Calculated properties

PET-OMat-S (machine-learned potential) gives ordered Zr0.5Ti0.5As in P-3m1 a formation energy of -0.86 eV/atom.